- NaCd2Zn2P3 (space group R-3m): DFT (r2SCAN) field gradient Vzz (Zn) 13.7 ×10²¹ V/m², field gradient's asymmetry (Zn) 0.00, quadrupole coupling size (Zn) 40.3 MHz, highest NQR line (Zn) 12.1 MHz